gaseous SO2Cl, name: chlorodioxosulfur; ωB97X-D3(BJ); E_ZPE: 0.258 eV
sinoite (Si2N2O), silicon-site vacancy, net magnetization 0 μB (q = -2), 1 μB (q = -3), metastable geometry for q = -3; HISS + one-dimensional multiphonon theory with HSE06 coupling (remark: a lower electronic state was found; the carrier changes its orbital on the way; one vibration describes it poorly; from an extrapolated curve; the repulsion is overstated; depends on where the coupling is taken; such values missed their lab check badly, and real capture can be far faster); σn (direct multiphonon, 300 K, q = -2): 1.7e-23 cm²
dried amorphous SiO2, with strained, exposed Si and 1.4 free OH per nm², surface Si atom (bonded to 4 O, and to O of the adsorbate; 1.0 Å below the adsorbate-free surface's top heavy atom) beside intact adsorbed AlMe2(OiPr), coverage 0.69 per nm²; HSE06 ΔSCF on r2SCAN+rVV10 geometries (remark: its lab check passed, but had no case like this; one small patch, and a learned potential made the glass; the surface is metastable, as it has a lower form; at best metastable, as a reacted form is lower); binding energy Eb of the silicon 2p3/2 level with respect to the vacuum level of the surface without adsorbates (calibrated to one measured line): 109.10 eV; silicon 2p3/2 core-electron binding energy shift (ΔCEBE) from the same level in the substrate: 0.25 eV
amorphous indium gallium zinc oxide with an atomic ratio of In:Ga:Zn = 1:1:2, O atom (bonded to 2 In, 1 Ga and 1 Zn at 1.91 to 2.32 Å), melt-quench model no. 1, without defects; HSE06 on r2SCAN geometries (remark: such values missed their lab check; a learned potential made the glass); ¹⁷O NMR quadrupolar coupling parameter C_Q: -1.92 MHz
o-HfO2 in Pca21, orthorhombic, hydrogen–aluminum complex (H_i–Al_Hf), defect charge -2, C1 point symmetry; RPBE at r2SCAN's lattice; smallest bond length r(H–Hf) at the defect centre (96-site cell, one-point Brillouin-zone sampling): 1.976 Å
WO(CH3)F3* + H* → WOF3* + CH4* on W(110); rev-vdW-DF2 (remark: this method missed its lab check); transition-state energy relative to the separately adsorbed reactants: 1.20 eV
atomic F adsorbed on hydroxylated rutile SnO2(110), with 4.7 terminal OH and 4.7 bridging OH per nm², coverage of 0.78 × 10¹⁴ cm⁻²; rev-vdW-DF2//r2SCAN+rVV10 (remark: not checked against measurements; depends on the slab's thickness; at best metastable, as a reacted form is lower in r2SCAN+rVV10); ΔE_ads (negative means binding): -1.49 eV; adsorption energy per half F2 molecule consumed, free F2 as reference: -0.31 eV
regular In–O bond near the interface between amorphous In3GaZn2O8 and amorphous HfO2 on top of it, 2.3 Å into the amorphous In3GaZn2O8 from interface 1, total charge 0, reaction: among the atoms of In-O + HF, a step that breaks O-H and forms O-H; r2SCAN (remark: one path at one site in one model; not checked against measurements); ΔEIS vs. neutral site + HF(g): -0.42 eV; relative energy of the final state (zero: separated neutral site and HF gas molecule): -0.03 eV
Σ21 (4-21)[11-2] symmetric tilt grain boundary in fcc Au; PBEsol + spin-orbit coupling + Landauer transport (remark: the same calculation in r2SCAN missed its lab check); specific resistance (resistance × area): 0.292 fΩ m²; average probability of electron reflection: 20.5 %; ballistic Landauer conductance per unit area: 0.7020 ×10¹⁵ S/m²
gas-phase reaction Pt(acac)2 + H2 → PtH(acac) + Hacac, acac: acetylacetonato; ωB97M-V//PBE0-D3(BJ) (remark: not checked against measurements); ΔrH(298 K): 164.1 kJ mol⁻¹; Gibbs free energy change of the reaction at 298 K and 1 bar: 132 kJ mol⁻¹; Gibbs free energy change of the reaction at 500 K and 1 bar: 109 kJ mol⁻¹; Gibbs free energy change of the reaction at 700 K and 1 bar: 88 kJ mol⁻¹
the aqueous conversion of [Ga(C3H2O4)2(H2O)2]⁻ (octahedral, singlet, ligand bound by 4 carboxyl O) to [Ga(C3H2O4)(C3H3O4)(OH)(H2O)2]⁻ (octahedral, singlet, ligand bound by 3 carboxyl O, protonated at carboxyl O), balanced by liquid water; ligand, in any protonation state: malonate; r2SCAN-D4/SMD//B3LYP-D4 with no outer waters (remark: not checked against measurements); ΔG° at 25 °C: 26.1 kJ mol⁻¹
CHCOH adsorbed on Ru(10-11); rev-vdW-DF2; ΔE_ZPE,ads: 0.06 eV; net Bader charge of the adsorbate: -0.47 e; change in work function due to adsorption of one adsorbate per 0.93 nm²: -0.11 eV; harmonic ν_max of the adsorbate: 3545 cm⁻¹
single interstitial Ga atom in a-Al2O3, εF = Eg/2, referenced to the VBM; r2SCAN+rVV10 on r2SCAN geometries (remark: not checked against measurements; a learned potential made the glass); charge state with the lowest formation energy: 1 e
HfF4 (amorphous), reaction HfI4* → Hf vacancy + HfI4(g) at a top Hf atom (originally bonded to 6 F), simulation cell with a 1.39 nm² cross-section parallel to the surface; HSE06-D3(BJ)//r2SCAN+rVV10 (remark: not checked against measurements; a state may be metastable; one site of one small amorphous model); desorption energy of the etching product: 1.95 eV
second reaction intermediate for Si–N bond cleavage by HF in the silicon nitride cluster model Si(OH)2F-NHSiH3 in aqueous solution, 3 further explicit waters, etchant at 1 mol/L, associative path; at this point: adduct; B3LYP-D4/C-PCM; Si–N(leaving group) distance: 1.985 Å
amorphous indium gallium zinc oxide with an atomic ratio of In:Ga:Zn = 3:1:1, O atom (neighbours Zn at 1.95 Å (which has 4 O), Zn at 1.96 Å (4 O), Zn at 2.05 Å (4 O), In at 2.23 Å (6 O); 2.9 Å from the defect) at an O vacancy (charge +2; the missing O was bonded to 2 In and 2 Zn; nearest metals In at 2.0 Å, Zn at 2.3 Å, Zn at 2.3 Å, In at 3.0 Å and Zn at 3.4 Å), broadening of 1 eV, energy axis shifted so the ZnO peak matches experiment; r2SCAN with half a core hole (remark: such values missed their lab check; a learned potential made the glass; includes a lasting rearrangement of the glass); onset energy of the oxygen K-edge NEXAFS spectrum at the 0.25 Mb level: 532.09 eV; center of gravity of the O K-edge absorption from 528 to 548 eV: 538.68 eV; O K-edge XAS peak position (1st of 4 peaks): 534.7 eV; O K-edge absorption peak energy (2nd of 4 peaks): 538.0 eV; energy position of peak 3 of 4 in the O K-edge absorption spectrum: 541.1 eV; oxygen K-edge absorption peak energy (4th of 4 peaks): 544.1 eV
CF2Br + I⁺ + 2e⁻ channel in the electron ionization of gas-phase CF2BrI; r2SCAN-D4//ωB97X-D3(BJ); 0 K thermochemical threshold energy: 12.31 eV
polar orthorhombic ZrO2 whose cation sites are 12.5% Y and 6.25% Ti, with 3.12% of the O sites vacant to compensate, unstressed, one Zr26Y4Ti2O62 special quasi-random structure, single-domain, long axis labelled 1, positive 3 along the polarization relative to the fluorite parent phase; PBEsol (remark: not checked against measurements; the polar phase is strongly distorted); elastic constant C11: 331 GPa; elastic constant C22: 370 GPa; elastic constant C33: 366 GPa; elastic constant C23: 126 GPa; elastic constant C13: 105 GPa; elastic constant C12: 135 GPa
SiMe2(NMe2)2 adsorbed on bare AlN(10-10), coverage 1.08 per nm², reacted: split into SiC4H12N (on Al and N) and C2H6N (on Al), 1 Si-N bond opened; ωB97M-V//r2SCAN+rVV10 (remark: not checked against measurements; other products may be lower); adsorption energy with surface reaction, referenced to the gas-phase molecule (exothermic negative): -4.32 eV
H2O adsorption on clean P6_3mc ZnO(10-10), adsorbed without dissociation, 0.75/nm²; HSE06-D3//r2SCAN+rVV10; ΔE_ads (negative means binding): -1.19 eV
beta-Si3N4, rhodium atom occupying a silicon lattice site, total magnetic moment 2 μB for q = -1 and 3 μB for q = -2; HSE06; offset ΔQ of the potential energy curve minima for charge states -1 and -2: 1.88 amu^½ Å; largest shift in atomic position between the relaxed -1 and -2 charge states: 0.18 Å
gas-phase dissociative ionization e⁻ + GaMe2(OtBu) → GaMe2⁺ + OtBu + 2 e⁻; PBE0-D3(BJ)//ωB97X-D3(BJ) (remark: not checked against measurements); 0 K thermochemical threshold energy: 9.84 eV
180-degree domain wall lying in (110) in ferroelectric Pca21 ZrO2, with the tetragonal pattern reversed and the polar layers in register; PBEsol (remark: not checked against measurements); domain-wall energy: 154.2 mJ/m²; barrier for the whole wall to move one step with oxygen crossing the cation plane: 38.7 mJ/m²; ΔP_wall, oxygen crossing the cation plane: 132.6 μC cm⁻²
gas-phase dissociation InMe3(OH2) → InMe3 + H2O; r2SCAN-D4//ωB97X-D3(BJ) (remark: not checked against measurements); ΔE_diss(0 K): 0.42 eV
near-interfacial V_O in an amorphous HfO2/Al2O3 bilayer, both layers amorphous, 1.9 Å into the amorphous Al2O3 from interface 1, total charge +1, reaction: H in the O vacancy → the vacancy + H on a nearby anion; r2SCAN + transition-state theory with a kT/h prefactor (remark: one path at one site in one model; not checked against measurements); log10 of the zero-point-energy-corrected forward reaction frequency in Hz (s⁻¹) at 125 °C: -29.3; log10 of the zero-point-energy-corrected forward reaction frequency in Hz (s⁻¹) at 400 °C: -11.8; base-10 logarithm of the reverse rate constant (s⁻¹) including zero-point energy at 125 °C: 2.9; base-10 logarithm of the reverse rate constant (s⁻¹) including zero-point energy at 400 °C: 7.2
gas-phase electron-impact dissociative ionization Fe(O2CH)2 + e⁻ → O2CH⁺ (rearranged) + Fe(O2CH) + 2e⁻; B2GP-PLYP-D3(BJ)//ωB97X-D3(BJ) (remark: not checked against measurements; a ground state's spin is unsure); 0 K thermochemical threshold energy: 12.45 eV
O_i defect in amorphous In-Zn oxide, cation ratio In:Zn = 1:1, at a site where it rests at charge 0 as a peroxide ion, with O bonded to Zn at 2.08 Å, In at 2.18 Å, and O bonded to Zn at 1.96 Å, In at 2.19 Å, Zn at 2.36 Å; HSE06 (remark: a learned potential made the glass; not checked against measurements, and a related check on crystals missed; a single hole may be bound too weakly; one site in one model); correlation energy U including structural relaxation: -0.92 eV
the gas-phase dissociation AlMe2(OEt) → AlMe2 + OEt; CCSD(T)//ωB97X-D3(BJ) (remark: not checked against measurements; a structure keeps a stray imaginary mode); ΔE_diss(0 K): 5.08 eV
amorphous indium gallium zinc oxide with an atomic ratio of In:Ga:Zn = 1:3:6, In atom (bonded to 5 O; 3.84 Å from the defect) at an O vacancy holding one H (charge +1; as H on metal; the missing O was bonded to 1 Ga and 3 Zn; nearest metals Ga at 1.7 Å, Zn at 2.1 Å, Zn at 2.4 Å, Zn at 2.8 Å and Zn at 3.3 Å); HSE06 on r2SCAN geometries (remark: such values missed their lab check, which had only other elements; a learned potential made the glass; the sign means little, as η is near 1); ¹¹⁵In quadrupole coupling C_Q (eQV_zz/h): 188 MHz
gallium- and antimony-doped TiO2 anatase (4 Ga and 4 Sb in place of titanium in 8 formula units), most stable configuration found, cell and ions fully relaxed, P2/c symmetry, ideal anatase axes (a ≤ b), single-domain response at fixed strain, T = 0 K; r2SCAN+rVV10 with PBEsol's Born charges and ε∞ (remark: this method missed its lab check); average static dielectric constant: 10.3; static dielectric constant along a: 11.2; static κ along the b axis: 11.2; static εr along c: 8.53
gas-phase reaction Al(N(CH3)2)I2 → AlHI2 + CH3NCH2; ωB97M-V//PBE0-D3(BJ) (remark: not checked against measurements); heat of reaction, ΔH, at 298 K: 186.6 kJ mol⁻¹
Ge(110) slab with H atoms on the remaining surface sites, band of the umbrella of CH3 bonded to Si (one mode per cell) at the reacting site after the step SiH3CH3(g) → SiH2CH3* + H* (at two bonded surface atoms (bare Ge and bare Ge)), cell covering 1.4 square nanometres; r2SCAN+rVV10 (remark: the product may have lower forms); harmonic wavenumber: 1263 cm⁻¹; harmonic frequency with H replaced by D: 991 cm⁻¹